Simulation summary

La5CoAu2 (Pbam)
functional: r²SCAN+rVV10
volume: 28.5 Å³ per atom

triclinic PdS$_{6}$Ti$_{2}$ (#2), two-dimensional crystal, thickness of 3 layers
functional: HSE06+D3
cleavage energy: 0.33 J/m²

trigonal InO$_{3}$Si (#162)
functional: HLE16
onset of strong absorption (10 per μm): 4.005 eV
reflectance at 589 nm: 8.674 %
refractive index at 589 nm: 1.835
extinction coefficient at 589 nm: 0.000
refractive index at 193 nm: 1.924
extinction coefficient at 193 nm: 0.337

cubic manganese aluminum (#221), palladium at the aluminum position, substituted fraction x = 1/16
functional: HSE
density of states within about 0.4 eV of the Fermi level: 0.342 states/eV per atom
spin polarisation near the Fermi level: -50.14 %
net spin moment of the cell: 59.22 μB
largest spin moment on one atom: 3.900 μB

La9In3O2 (P-3m1), neutral In interstitial, 28-atom cell, from the pure elements
functional: r²SCAN
formation energy: 1.61 eV

trigonal C$_{6}$Hf$_{3}$NbTa$_{2}$ (#156), scandium at the hafnium position (site 2 of 3), substituted fraction x = 1/9
functional: r²SCAN+SOC
substitution energy: 0.50 eV

1T-Ta2CS2 (P-3m1), sheet, 1 layer
functional: r²SCAN+D3(BJ)
mean distance to the nearest neighbour: 2.329 Å
height between the outermost atoms: 5.575 Å
lattice constant a: 3.273 Å

orthorhombic GeNbPt (#62), (010) surface, film thickness 7.9 Å
functional: r²SCAN
work function: 4.46 eV

Ag4SiGeTe6 (Cm)
functional: GGA-PBEsol
formation energy: -0.02 eV per atom

monoclinic O$_{8}$TiW$_{3}$ (#3)
functional: PBEsol+DMFT
largest lasting moment of a d shell in the paramagnet: 0.105 μB
largest instantaneous moment of a d shell: 1.216 μB
mass enhancement of the quasiparticles: 1.037

triclinic As$_{2}$Pd$_{8}$Sn (#2)
functional: GGA-PBEsol
remark: without LO-TO splitting
highest zone-center phonon: 247 cm⁻¹

orthorhombic AsAu$_{3}$Ba$_{6}$Sb$_{2}$ (#71)
functional: r²SCAN
shear modulus (Hill average): 19.70 GPa
Young's modulus (Hill average): 49.90 GPa
energy of mixing from Ba2AuSb and Ba2AuAs in the Fm-3m structure: 0.678 meV/atom
Poisson's ratio (Hill average): 0.266
longitudinal speed of sound in a polycrystal: 2.962 km/s
transverse speed of sound in a polycrystal: 1.672 km/s

hexagonal AlMgY (#194), (10$\bar{1}$0) surface, film thickness 8.7 Å
functional: r²SCAN
mean distance to the nearest neighbour: 2.978 Å
distance between the film's outermost nuclei: 7.482 Å
shortest distance between two atoms: 2.930 Å

Mg$_4$Rh$_2$AuCu intermetallic (R$\bar{3}$m), In dopant on a Mg site (14-fold site), 1 out of 16
functional: r²SCAN
remark: doubtful
substitution energy: -0.03 eV

cubic GaOSr$_{3}$ (#221)
functional: r²SCAN+D4
volume: 26.6 Å³ per atom

orthorhombic Al$_{3}$B$_{2}$N$_{5}$ (#44)
functional: r²SCAN
density: 3.371 g/cm³
mean distance to the nearest neighbour: 1.688 Å
lattice constant a: 2.868 Å
lattice constant b: 14.28 Å
lattice constant c: 4.153 Å
mean distance from B to its 4 nearest neighbours: 1.644 Å